{"compound": "bare α-Al2O3(0001)", "system": "surface Al atom (bonded to 3 O, and to F of the adsorbate; 0.5 Å above the adsorbate-free surface's top heavy atom; one of 2 alike) beside reacted WF6 (split into F4W (on Al and O) and 2 × F (on Al)), coverage 0.73 per nm²", "method": "PBEsol ΔSCF on r2SCAN+rVV10 geometries", "remark": "its lab check passed, but had no case like this; its calibration, in a metal, may not carry over; other products may be lower", "binding energy Eb of the aluminum 2p3/2 level with respect to the vacuum level of the surface without adsorbates (calibrated to one measured line) [eV]": 78.36}